Calculated properties

ScHg2CuTe4 (space group Cm, monoclinic); PBEsol; frequency of the lowest Γ-point optical mode (negative values denote imaginary frequencies): 13.61 cm^-1
Sn3Ge2C (space group I-4m2, tetragonal), uniaxial [001] strain of +2%; r2SCAN; frequency of the lowest Γ-point optical mode (negative values denote imaginary frequencies): 52.54 cm^-1
SnAu2Cu3 (space group C2/m, monoclinic), biaxially strained by -1% in the (010) plane; PBEsol; frequency of the lowest Γ-point optical mode (negative values denote imaginary frequencies): 71.52 cm^-1
Ag3Na3Sb2 (space group R-3m, rhombohedral), uniaxial [0001] strain of -1%; r2SCAN; frequency of the lowest Γ-point optical mode (negative values denote imaginary frequencies): 43.18 cm^-1
Cu2NiIr (space group P4mm, tetragonal); HSE06; frequency of the lowest Γ-point optical mode (negative values denote imaginary frequencies): 103.1 cm^-1
Ba2F5 (space group Ibam); r2SCAN; frequency of the lowest Γ-point optical mode (negative values denote imaginary frequencies): 73.10 cm^-1
Cu2B2S3Se (space group C2), -2% biaxial strain in the (001) plane; r2SCAN; frequency of the lowest Γ-point optical mode (negative values denote imaginary frequencies): 84.48 cm^-1; one-third of the trace of the high-frequency dielectric tensor: 8.181; directionally averaged long-wavelength refractive index: 2.860
aluminum monoxycarbide (space group P-4m2, tetragonal); PET-OMAD-S (machine-learned potential); frequency of the lowest Γ-point optical mode (negative values denote imaginary frequencies): 308.0 cm^-1